Computed values

Formula, Space group, Case, Functional, Remark, Result
F-doped cubic SrTiO3 (Pm-3m) with 1.23% of the O sites substituted (6.2×10²⁰ cm⁻³), -, "periodic neutral impurities, r2SCAN lattice of the undoped host, spin-orbit coupling neglected", r2SCAN, not checked against measurements; forms that distort the whole host were lower, Fermi energy measured from the bottom of the conduction band in the dopant-free host with as many added electrons and a uniform neutralizing background 0.112 eV
monoclinic ZrO2, #14, "C_{O} center, O site type: 3 × Zr at mean 2.09 Å, spin polarization 1 μB at q = +5 and 0 μB at q = +4, metastable minimum used for q = +5", HISS, "it has rearranged away from the named sites; one charge is never the lowest (negative U); one vibration describes it poorly; the host also self-traps holes; such barriers missed their lab check, and real ones can be far lower", "classical h⁺ capture barrier (CCD curve crossing, q_initial = +4) 0.07 eV; Marcus barrier for hole capture in charge state +4 0.00 eV"
vacuum-separated ZrO2 (100) slab containing 6 cation planes and constructed from the non-centrosymmetric orthorhombic structure (space group Pca2_1), -, "polar axis: c, supercell: 1×2 (51 Å²), surfaces: bare, defects per supercell: 2 Nd_Zr + 1 V_O, dopant position: outermost cation layer", PBEsol on r²SCAN+rVV10 geometries, not checked against measurements; the doped film is only metastable, "energy of solution of Nd from hexagonal Nd2O3, releasing monoclinic ZrO2 -0.166 eV per Nd; E_vac offset change vs. undoped film (dopant-side face − far face) -1.50 eV"
"freestanding corundum-type Al2O3 (α phase, R-3c) nanosheet with (0001) faces and a thickness of 7 cation layers", -, "indexed on a 4.8 × 4.8 × 13.0 Å cell, 2×2 cell, bare, 2 Ca for Al and 1 O vacancy per 78 Å² cell, dopants in the outermost cation layer", r²SCAN+rVV10, this method missed its lab check; includes a lasting rearrangement of the host with the dopants in the middle, "Ca segregation energy relative to the film center, negative when favorable -1.815 eV per Ca"
"monoclinic HfO2 (P21/c) alloyed with Ba and W at 3.12% and 3.12% of the metal sites, respectively", -, "fully relaxed, single Hf30BaWO64 SQS", HSE06, not checked against measurements, computed band-gap energy (counting any defect levels) 3.50 eV
"V_P close to the coherent In0.5Ga0.5P/GaAs(001) heterointerface, In0.5Ga0.5P strained to GaAs", -, "0.7 angstroms inside the In0.5Ga0.5P from interface 1, at a site with 3 Ga and 1 In bonds", r2SCAN, one site in one model; one charge is only metastable; the same calculation in HSE06 missed its lab check, thermodynamic charge-state transition energy (+3/+2) from the valence band top of GaAs -0.37 eV; thermodynamic charge-state transition energy (+3/+1) from the valence band top of GaAs -0.52 eV; thermodynamic charge-state transition energy (+2/+1) from the valence band top of GaAs -0.67 eV
"orthorhombic ZrO2 (Pca21, No. 29) with 12.5% of its cations replaced by Al, one (001) cation plane being filled before the adjacent one is started, and 3.12% of its O sites left vacant to balance the charge", -, "unstressed, Zr28Al4O62 simulation cell, uniform polarization switching through a tetragonal intermediate structure", HSE06 on r²SCAN+rVV10 geometries, not checked against measurements; the polar phase is strongly distorted; the reversed state isn't stable, energy barrier to attain the tetragonal phase 8.7 meV per formula unit
amorphous-phase Ga2O3, -, "Ga atom (bonded to 4 O; 3.88 Å from the defect) at an O vacancy with one H 2.1 Å away (charge -1; as H on metal; the missing O was bonded to 3 Ga; the metals nearest to the vacant site are Ga at 1.4 Å, Ga at 1.6 Å, Ga at 2.2 Å, Ga at 3.2 Å and Ga at 3.6 Å)", LAK on r²SCAN geometries, "such values missed their lab check; a learned potential made the glass; metals trap two of the electrons; the sign means little, as η is near 1", ⁷¹Ga NMR quadrupolar coupling parameter C_Q 24.9 MHz
Hf(NEtMe)4 adsorbed on bare In0.5Ga0.5As(110), -, molecularly adsorbed at 0.51 per nm², r²SCAN+rVV10, this method missed its lab check; the alloy is an ordered stand-in, binding energy to the surface (negative if bound) -1.84 eV
a-Ga-Zn-O (cation ratio Ga:Zn = 1:5), -, "O atom (bonded to 4 Zn; 3.03 Å from the defect) at an O vacancy (charge 0; the missing O was bonded to 1 Ga and 3 Zn; nearest metals Zn at 1.5 Å, Zn at 1.6 Å, Zn at 1.6 Å, Ga at 2.6 Å and Zn at 3.2 Å)", r2SCAN, such values missed their lab check; a learned potential made the glass, ¹⁷O NMR quadrupolar coupling parameter C_Q -1.46 MHz; EFG asymmetry parameter η 0.79
β-Si3N4, -, "Mg_{Si}–Si_{N} pair, charge +3, on the N site with 3 Si at 1.73 to 1.74 Å, atom: N with 4 Si at 1.84 to 1.90 Å, 4.5 Å from the defect", r²SCAN ΔSCF, such values missed their lab check, N 1s core-level shift relative to the same site in the perfect crystal 2.78 eV; N 1s core-level binding energy shift relative to the average over N sites in the perfect crystal 2.88 eV; N 1s initial-state CLS vs. the equivalent site in defect-free bulk 3.01 eV; final-state contribution to the N 1s core-level shift relative to the same site in the perfect crystal -0.23 eV
Al3Ta, #139, "D0₂₂, [101] uniaxial-stress tension (transverse and shear stresses zero)", r2SCAN, -, "bond distance r_Ta–Al (bond with the largest elongation, ε_tensile = 12.5%) 3.256 angstrom; bond distance r_Ta–Al (bond with the largest elongation, ε_tensile = 15%) 3.352 angstrom; bond distance r_Ta–Al (bond with the largest elongation, ε_tensile = 17.5%) 3.449 angstrom; bond distance r_Ta–Al (bond with the largest elongation, ε_tensile = 20%) 3.545 angstrom"